Calculated properties

Q: What does r2SCAN+rVV10//rev-vdW-DF2 give for *MoH2 → *MoH + *H over Mo(111) (remark: this method puts whole depositions too far uphill)?
A: The reaction energy with each species adsorbed separately is 0.14 eV.

Task: estimate the HSE06 ΔSCF on r2SCAN geometries result for a pair made of a hydrogen interstitial defect and a sulfur-on-nitrogen substitution in gallium nitride (charge 0, atom: N with 4 Ga at 1.91 to 1.97 Å, 2.4 Å from the defect) (remark: such values missed their lab check).
Answer: N 1s core-level binding energy shift from the defect-free crystal -0.40 eV

Q: What does rev-vdW-DF2//r2SCAN+rVV10 give for the reaction [C4H9S]* + Ru(tmm)(CO)3 → [C4H9S]Ru(tmm)(CO)2* + CO (Ru(tmm)(CO)3 = tricarbonyl(trimethylenemethane)ruthenium) at a full inhibitor layer of butanethiol (bound by BuSH + OH* → C4H9S* + H2O; 3.3 per nm²) on amorphous HfO2 surface with an OH density of 6.7 nm⁻² (in-plane cell area 1.19 nm²) (remark: not checked against measurements; an unconfirmed saddle; one patch of a glass that a learned potential made)?
A: The ΔETS (vs. separated reactants) is 1.12 eV and the transition-state energy relative to the adsorbed state is 1.67 eV.

Q: What does HSE06 on r2SCAN geometries give for an O atom (bonded to 2 In and 1 Zn; 3.66 Å from the defect) at an O vacancy holding one H (charge -1; as H on metal; the missing O was bonded to 2 In and 1 Ga; nearest metals Zn at 1.5 Å, In at 1.9 Å, Zn at 2.1 Å, Zn at 2.6 Å and Ga at 3.0 Å) in amorphous InGaZnO4 quenched at 270 K/ps (remark: such values missed their lab check; a learned potential made the glass; metals trap two of the electrons, and in HSE06 such forms are almost never as stable as charge +1; includes a lasting rearrangement of the glass)?
A: The C_Q(¹⁷O) is 5.14 MHz.

Task: estimate the transition-state theory on optB88-vdW//r2SCAN+rVV10 result for the reaction [C4H11O3Si]* + Ru(tmm)(CO)3 → [C4H11O3Si]Ru(tmm)(CO)2* + CO (Ru(tmm)(CO)3 = tricarbonyl(trimethylenemethane)ruthenium) at a full inhibitor layer of butyltrihydroxysilane (bound by Si(nBu)(OH)3 → SiC4H11O3* + H*; 2.8 per nm²), less one molecule per cell, on methylated amorphous SiO2 (a model of SiOCH), with 2.8 Si-CH3 and 1.4 OH per nm² (1.45 nm² cell, gas at 10 Pa) (remark: not checked against measurements; an unconfirmed saddle; one patch of a glass that a learned potential made; the slab may have a lower form; with estimated vibrations).
Answer: Arrhenius activation energy of the reaction from the adsorbed state at 250 °C 1.96 eV, log10 of the rate constant from the adsorbed state in s⁻¹ at 250 °C -5.8, lg(k_rev/s⁻¹), T = 250 °C 8.2 and base-10 logarithm of the reactive sticking coefficient, 250 °C -14.8

Q: What does DD-r2SCAN give for a vacancy of As next to interstitial H in CuAu-I ordered InGaAs2 (P-4m2) (an ordered alloy, in its lowest form at each charge) (remark: not checked against measurements)?
A: The relaxation volume in charge state 0 is -9.8 Å3, the dE_f/dε for biaxial strain in the (001) plane, tension positive, q = 0 is 104 meV/%, the min ∂E_form/∂ε for uniaxial stress along tetragonal [100], tension positive, minimum taken over orientations, charge state q = 0 is -30 meV/% and the max ∂E_form/∂ε for uniaxial stress along tetragonal [100], tension positive, maximum taken over orientations, charge state q = 0 is 133 meV/%.

Q: What does r2SCAN+rVV10 give for the reaction H* + H* → H2(g) (recombinative desorption) at neighbouring atoms of two dimers in one row (Si-H and Si-H) on clean Si(001)-(2×1) apart from the reaction site (in-plane supercell area 2.36 nm²) (remark: a bare dimer is flat rather than buckled in some state; the reference surface relaxed to a lower form)?
A: The E_ZPE(TS) − E_ZPE(initial state) is -0.10 eV and the change in the reaction energy on including ZPE, with the products fully separated is -0.16 eV.

Q: What does rev-vdW-DF2 give for an adlayer of CH3O on Al-terminated Al3Ti(110) (1.4 nm² cell)?
A: The φ (coverage 5.7 nm⁻²) is 2.80 eV, the mean net charge per adsorbate from Bader analysis, coverage 5.7 per nm² is -0.96 e, the φ (coverage 7.1 nm⁻²) is 2.57 eV and the mean net charge per adsorbate from Bader analysis, coverage 7.1 per nm² is -0.97 e.

Q: What does B3LYP-D4/C-PCM give for the first transition state in the aqueous cleavage of the Si-Si bond of Si(OH)3-SiH3 (a cluster model of silicon) by HF with H3O⁺ (3 further explicit waters, etchant at 1 mol/L, its parts already together, associative path; at this point: Si-F forms and H transfer)?
A: The r(Si–Si_leaving) is 2.336 angstrom, the imaginary frequency (absolute value) is 157 1/cm, the d(Si–F) of the forming bond is 2.111 angstrom and the forming bond–leaving group bond angle is 80 deg.

Task: estimate the scalar-relativistic r2SCAN result for an isolated system of one neutral scandium atom and one neutral indium atom (lowest electronic state identified).
Answer: HOMO eigenvalue at an interatomic distance of 2.2 Å -3.38 eV, HOMO eigenvalue at an interatomic distance of 2.4 Å -3.86 eV and HOMO eigenvalue at an interatomic distance of 2.6 Å -3.90 eV

Task: estimate the rev-vdW-DF2 result for OH adsorbed on Ir(111) precovered with 11.6 F per nm² (1.03 nm² cell) (remark: this method missed its lab check on clean surfaces).
Answer: formation energy (reference species: H2O(g), H2(g)) -0.25 eV and ΔΔE_ads vs. clean surface (positive = weaker binding) -0.45 eV

Task: estimate the LAK result for the O vacancy in Mo(110)/a-Al2O3/Mo(110) with Δn_O = +6.2 nm⁻² (in amorphous Al2O3, 3.9 Å from the outermost electrode layer at interface 2, site with 3 Al nearest neighbours, areal density 8.9×10¹³ cm⁻²) (remark: one site in one model).
Answer: defect-induced gain in Bader electrons of the electrode 1.05